Computed values

We ran derived from G0W0 from HSE06 on As2O5 (P41212) (start: HSE06) and found that its G₀W₀ quasiparticle gap opening relative to HSE06 is 1.48 eV.
When triclinic Sc2Ge2NF13 (P-1) (start: HSE06) is calculated with derived from G0W0 from HSE06, the G₀W₀ quasiparticle gap opening relative to HSE06 is 2.18 eV.
When monoclinic rubidium molybdenum sulfide Rb4MoS5 (P21) (start: HSE06) is calculated with derived from G0W0 from HSE06, the G₀W₀ quasiparticle gap opening relative to HSE06 is 0.88 eV.
When orthorhombic Cs2ZnOF2 (Cmcm) is calculated with derived from G0W0 from HSE06, the G₀W₀ quasiparticle gap opening relative to HSE06 is 1.58 eV.